Simulation summary

[r2SCAN+U] Ca3Co16MnO32 (space group No. 1): energy of formation = -1.37 eV/atom
[r2SCAN+rVV10] Ta5Mo (space group P4/mmm): energy of formation = -0.07 eV/atom